| compound | space group | system | theory | remark | result |
|---|---|---|---|---|---|
| Al$_2$IrTi | - | thin (100)-oriented layer, about 8 Å thick, with germanium in place of the outermost aluminum | HSE06 | - | DOS within ~0.2 eV of E$_F$ 0.498 states/eV per atom |
| AlAgSiTe$_4$ | I$\bar{4}$ | neutral Te-on-Ag antisite, 35-atom cell, chemical potentials of the pure elements | r²SCAN | - | E$_{form}$ 2.1 eV |
| SnCdEu | P6$_3$mc | - | HISS | - | total magnetic moment per atom 2.3 μB per atom |
| CoTaSi | F$\bar{4}$3m | vanadium-for-Ta substitution, 1/8 substitution | HSE06 | doubtful: it includes the strain energy of another functional's geometry | energy of substitution 0.5 eV |